First-principles data

PBE0@PBE run on cotunnite-type barium hydride finished: theoretical band gap = 4.4 eV
DFT (PBEsol) run on Ba2SrTi3O9 (space group #65), at 5 GPa finished: volume = 12 Å3/atom
MACE-MPA-0 (machine-learned potential) run on NbSnO4 (space group #13) finished: incompressibility = 124 GPa
DFT-LDA run on Cd6SeSTe4 (space group P3), -1.2% uniaxial strain along [1-100] finished: total energy per atom referenced to zero strain = 0.678 meV per atom, axial stress under uniaxial loading (tensile positive) = -0.534 GPa
LDA+U run on MgSnO2 (space group P4mm) finished: theoretical E_g (direct) = 1.910 eV
DFT (PBE) run on Pt2IrNiSi4 (space group #6), +1.5% uniaxial strain along [001] finished: volume = 14 Å3/atom
LAK run on Pd6InBBi (space group P-6), on the lattice of Pd6AlBBi finished: theoretical band gap = 0.0 eV
DFT (PBE) run on CuGaCr4S8 (space group #216) finished: ΔE_f = -0.7 eV atom⁻¹
r2SCAN meta-GGA run on Ta2AsP (space group Imm2), -2% biaxial strain in the (001) plane finished: largest P–ligand distance in the first coordination shell = 2.527 angstrom, out-of-plane strain ε_⊥ for the (001) orientation = 2.005 %
DFT (PBE) run on HfZrN2 (space group P4/mmm) finished: density of electronic states g(E) within roughly 0.2 eV on either side of the Fermi level = 0.317 states/eV per atom, average band velocity magnitude at E_F = 9.931 10⁵ m/s, shear modulus (VRH average) = 149.5 GPa, isotropic Young's modulus in the Voigt–Reuss–Hill (VRH) scheme = 373.9 GPa, elastic stiffness constant C11 = 438.2 GPa, elastic stiffness constant C12 = 197.8 GPa
DFT-LDA run on MgMnGe2N4 (space group #8) (remark: not the ground state; doubtful: it includes the strain energy of another functional's geometry) finished: ΔE_f = -0.3 eV atom⁻¹
DFT (PBE) run on RbRu2Ge2 (space group #70), -2% biaxial strain in the (100) plane finished: a-axis length = 6.971 angstrom, lattice constant b = 10.42 angstrom, c-axis lattice parameter = 12.12 angstrom, calculated density = 6.533 g/cm³, mean nearest-neighbour (NN) spacing = 2.589 angstrom, minimum distance from Ru to its nearest neighbors = 2.406 angstrom
DFT (PBE) run on titanium dioxide (space group #137) (remark: doubtful: the cell is unstable against strain in DFT) finished: elastic stiffness constant C11 = 204.2 GPa, elastic stiffness constant C12 = 356.1 GPa, elastic stiffness constant C13 = 55.39 GPa, elastic stiffness constant C33 = 117.1 GPa, elastic stiffness constant C44 = -136.1 GPa
DFT (PBEsol) run on Hg5ZnP2BiAs (space group #38) (remark: doubtful) finished: mean nearest-neighbour (NN) spacing = 2.520 angstrom
DFT (PBEsol) run on CuPAsI (space group #25) finished: min. optical phonon freq. at Γ (imag. as negative) = -43.11 cm⁻¹
BLYP run on In3AlP3Sb (space group #25) finished: ΔE_f = -0.3 eV atom⁻¹
SevenNet-0 (machine-learned potential) run on SiCO4 (space group P63mc) finished: volume = 14 Å3/atom
r2SCAN meta-GGA run on YTiO3 (space group #221) finished: density of electronic states g(E) within roughly 0.2 eV on either side of the Fermi level = 0.371 states/eV per atom
PET-OMat-S (machine-learned potential) run on TaNbW2 (space group #10) finished: volume = 17 Å3/atom
DFT (PBE) run on wurtzite silicon carbide, started as wurtzite (remark: doubtful: it includes the strain energy of another functional's geometry) finished: relative total energy (P3m1 phase taken as zero) = -536.5 meV per atom
revTPSS run on Zr3Mn3Sn2 (space group #187), on the lattice of Ti3Mn3Sn2 finished: net magnetization = 0.9 μB/atom
DFT (PBE) run on Mg2SnSiN4 (space group #82) finished: min. optical phonon freq. at Γ (imag. as negative) = 224.2 cm⁻¹, average high-frequency dielectric constant = 5.295, long-wavelength index of refraction (isotropic average) = 2.301, optical anisotropy Δn (n_e − n_o) = 0.093
DFT (PBEsol) run on MnPtNi (space group #156) (remark: not the ground state) finished: calculated density = 13.08 g/cm³, mean nearest-neighbour (NN) spacing = 2.515 angstrom, a-axis length = 2.704 angstrom, c-axis lattice parameter = 6.192 angstrom, ⟨d⟩ from the Pt site to its 12 NNs = 2.683 angstrom
PET-OMat-S (machine-learned potential) run on CaMnSSe (space group #160) (remark: not the ground state) finished: min. optical phonon freq. at Γ (imag. as negative) = 101.0 cm⁻¹